DFT results

At the DFT (PBEsol) level, Ir2Ni2Cu2AlGa5 (space group I4mm) (at 4 GPa) shows a density of states within about 0.4 eV of the Fermi level of 0.303 states/eV per atom.
At the r²SCAN-L level, the In-Fe-Ir compound InFeIr2 (space group Fm-3m, No. 225) shows a density of states within about 0.4 eV of the Fermi level of 0.774 states/eV per atom, a spin polarisation near the Fermi level of -61.17 % and a largest spin moment on one atom of 3.245 μB.